First-principles data

1. Al substituting for Si at the coincidence interface of C54 TiSi2(001) with Ru(0001), area per solute atom 0.79 nm², surface unit cell ratio 1:3, rotation angle 29.9°, Ru strain 2% and 1.4%, axis convention a < b < c: r2SCAN meta-GGA (remark: not checked against measurements; an idealized interface, with no sites tried inside the Ru; the conductor would break within itself first) free surface segregation energy, bulk TiSi2 substitutional site → TiSi2 fracture surface (negative when surface-bound) -0.71 eV